* Gd3ScN in Pm-3m: r²SCAN density of states within about 0.2 eV of the Fermi energy 0.759 states/eV per atom, spin polarization near the Fermi level 43.82 %, Hill-averaged shear modulus GH 41.75 GPa, modulus of elasticity (Hill average) 104.6 GPa, second-order elastic constant C11 112.5 GPa, second-order elastic constant C12 49.26 GPa
* tetragonal AgAu₂Ga in No. 139, on the lattice of Pt2AgGa: DFT-LDA density of states within about 0.2 eV of the Fermi energy 0.315 states/eV per atom
* Zr3C2 in C2/m: optB86b-vdW density of states within about 0.2 eV of the Fermi energy 0.398 states/eV per atom
* orthorhombic Cd₅CuPd₂ in No. 65: r²SCAN density of states within about 0.2 eV of the Fermi energy 0.299 states/eV per atom
* cubic nickel monogermanide in No. 198: HSE (remark: doubtful: the average over energy may be far from the value at the Fermi level itself, and can even change the other way) density of states within about 0.2 eV of the Fermi energy 0.230 states/eV per atom
* orthorhombic AlHfNb in No. 74: r2SCAN+SOC density of states within about 0.2 eV of the Fermi energy 0.905 states/eV per atom
* Ag2SnH6 in Fm-3m: LDA+SOC density of states within about 0.2 eV of the Fermi energy 0.229 states/eV per atom
* tetragonal CuFe₂MnN in No. 123: r²SCAN density of states within about 0.2 eV of the Fermi energy 0.450 states/eV per atom, spin polarization near the Fermi level -53.18 %, largest atomic spin magnetic moment 3.302 μ_B